When the sublimation 1/2 Al2(C11H21N3Si2)2(Me)2(s) → AlC12H24N3Si2(g) (C11H21N3Si2 has SMILES C[Si](C)(C)N=c1cccc([N-][Si](C)(C)C)[n-]1) (molecular crystal, space group P21/c, 4 formula units per primitive cell) is calculated with r²SCAN+rVV10//rev-vdW-DF2 (remark: the same calculation in rev-vdW-DF2 missed its lab check on differences between like compounds), the magnitude of the static lattice energy (vibrations neglected) is 342.0 kJ mol⁻¹ and the sublimation enthalpy at 298 K from the static energy with a −2RT correction is 337.1 kJ mol⁻¹.
We ran DD-r²SCAN on a substitutional Sn atom neighboring an interstitial H atom in cubic diamond (C) (net spin 1 μB at charge 0 and 0 μB at charge -1) (remark: the pair isn't bound at some charges; such values missed their lab check) and found that its Franck–Condon energy EFC in final charge state 0, from the ground-state geometry of initial charge state -1 is 0.30 eV, its Huang–Rhys factor in charge state 0, starting from the geometry of charge state -1 is 5.2, its accepting-mode phonon energy ħΩ for charge state 0, along the 0/-1 configuration coordinate is 59 meV, its Franck–Condon energy EFC in final charge state -1, from the ground-state geometry of initial charge state 0 is 0.35 eV, its Huang–Rhys factor in charge state -1, starting from the geometry of charge state 0 is 5.1 and its accepting-mode phonon energy ħΩ for charge state -1, along the 0/-1 configuration coordinate is 68 meV.